Calculations on polar orthorhombic (Pca21) ZrO2 with Gd on 12.5% of the cation sites and compensating vacancies on 3.12% of the O sites (stress-free, one quasi-random Zr28Gd4O62 cell) with GGA-PBEsol (remark: not checked against measurements; a more distorted form of the stress-free polar phase is lower; 4f levels left out) yield a calculated energy band gap (counting any defect levels) of 3.50 eV.
With LDA, we obtain for an antiparallel bilayer of CdI2-type PbCl2 on InSe in AbbA CbA stacking (sites lettered from the bottom, anions in capitals, strained to a common lattice) (remark: not checked against measurements) a calculated energy band gap of 1.33 eV.
With GGA-PBEsol, we obtain for Sr-site-substituted SrTiO$_3$ in the perovskite structure (4 Ca per 8 f.u.) (one quasi-random cell, (001) film at -1% biaxial strain, space group Pm) (remark: not checked against measurements; for one orientation of the dopants) a calculated energy band gap of 2.16 eV.
With HSE06, we obtain for t-phase ZrO$_2$ (space group P42/nmc) with 3.12 cation% Ge (zero external stress, random alloy modelled by one Zr$_{31}$GeO$_{64}$ SQS) (remark: not checked against measurements) a calculated energy band gap (counting any defect levels) of 5.74 eV.
Calculations on polar orthorhombic (Pca21) ZrO2 with Si on 3.12% of the cation sites and uncompensated vacancies on 3.12% of the O sites (stress-free, one quasi-random Zr31SiO62 cell, uniform polarization reversal with oxygen crossing the cation planes, through Pbcm) with HSE06 on r²SCAN+rVV10 geometries yield a calculated energy band gap (at the transition state) of 1.90 eV.
With HSE06, we obtain for tetragonal HfO$_2$ in P42/nmc with non-compensating O vacancies at 1.56% of the O sites (unstrained Hf$_{32}$O$_{63}$ supercell) (remark: not checked against measurements) a calculated energy band gap (counting any defect levels) of 2.62 eV.
With r²SCAN, we obtain for oxygen-deficient Hf$_{0.25}$Zr$_{0.75}$O$_2$ in the antipolar Pbca phase, with 3.12% of oxygen sites empty and no charge compensation (zero external stress, random alloy modelled by one Zr$_{24}$Hf$_8$O$_{62}$ SQS) (remark: not checked against measurements) a calculated energy band gap (counting any defect levels) of 1.62 eV.
Calculations on polar orthorhombic (Pca21) HfO2 with Al on 6.25% of the cation sites, Ti on 3.12% of the cation sites and compensating vacancies on 1.56% of the O sites (stress-free, one quasi-random Hf29Al2TiO63 cell, uniform polarization reversal with oxygen crossing the cation planes, through Pbcm) with HSE06 on r²SCAN+rVV10 geometries yield a calculated energy band gap (at the transition state) of 4.80 eV.
With HSE06 on r²SCAN+rVV10 geometries, we obtain for charge-compensated Ca-doped tetragonal Hf$_{0.5}$Zr$_{0.5}$O$_2$ (P42/nmc) with Ca on 6.25% of cation sites and vacancies on 3.12% of O sites (polar-phase (001) in-plane lattice, ε$_∥$ = 0%, this phase in its lowest-energy epitaxial orientation, single quasirandom Hf$_{15}$Zr$_{15}$Ca$_2$O$_{62}$ supercell) (remark: not checked against measurements; the tetragonal cell is distorted, and is tetragonal only on average) a calculated energy band gap (counting any defect levels) of 5.62 eV.
Calculations on antipolar Pbca-HfO$_2$ with 6.25% of the host cations replaced by silicon (polar-phase (111) in-plane lattice, ε$_∥$ = 0%, this phase in its lowest-energy epitaxial orientation, single quasirandom Hf$_{30}$Si$_2$O$_{64}$ supercell) with HSE06 on r²SCAN+rVV10 geometries (remark: not checked against measurements) yield a calculated energy band gap (counting any defect levels) of 5.53 eV.
With GGA-PBEsol, we obtain for wurtzite GaN with Sc on 16.7% of the cation sites ((0001) film at +1% biaxial strain, one quasi-random Ga40Sc8N48 cell) (remark: the same calculation in HSE06 missed its lab check) a calculated energy band gap (counting any defect levels) of 2.12 eV.
Calculations on the tetragonal P42/nmc phase of HfO$_2$ with La (12.5% of cation sites) and Ti (6.25% of cation sites), charge-balanced by vacancies on 3.12% of the O sublattice (zero external stress, random alloy modelled by one Hf$_{26}$La$_4$Ti$_2$O$_{62}$ SQS) with HSE06 on r²SCAN+rVV10 geometries (remark: not checked against measurements; the tetragonal cell is distorted, and is tetragonal only on average) yield a calculated energy band gap (counting any defect levels) of 4.80 eV.
Calculations on AlN in the flat-layer P6_3/mmc-type hexagonal structure (planarity imposed), 16.7% of cation sites occupied by Ga (zero external stress, random alloy modelled by one Al$_{40}$Ga$_8$N$_{48}$ SQS) with HSE06 on r²SCAN+rVV10 geometries (remark: this method missed its lab check) yield a calculated energy band gap (counting any defect levels) of 4.32 eV.
Calculations on calcium and tungsten co-doped Hf$_{0.5}$Zr$_{0.5}$O$_2$, monoclinic P21/c polymorph, 6.25% and 6.25% of cation sites respectively (zero external stress, random alloy modelled by one Hf$_{14}$Zr$_{14}$Ca$_2$W$_2$O$_{64}$ SQS) with HSE06 on r²SCAN+rVV10 geometries (remark: not checked against measurements) yield a calculated energy band gap (counting any defect levels) of 3.89 eV.
With HSE06, we obtain for AlN in the wurtzite structure with 12.5% Mg and 12.5% Zr cation substitution and with doped and dopant-free cation planes alternating along c (unstrained Al$_{36}$Mg$_6$Zr$_6$N$_{48}$ supercell) (remark: this method missed its lab check) a calculated energy band gap (counting any defect levels) of 3.58 eV.
With HSE06 on r²SCAN+rVV10 geometries, we obtain for TiO$_2$ (brookite, 1 Sn in place of Ti per 8 f.u. cell) (P1, fully optimized at zero pressure) (remark: not checked against measurements; the brookite cell's phonons weren't tested) a calculated energy band gap of 4.07 eV.